First-principles data

## Hf3NbAl2C2 [P3m1], pair: Hf Nb
a learned potential results
cost of the cheapest exchange of two atoms by a learned potential, in cells that it relaxed and DFT didn't: -0.20 eV
height of the lowest other order in the smallest cells, or in any if it lies clearly below the crystal, by a learned potential, in cells that it relaxed and DFT didn't: -13 meV per atom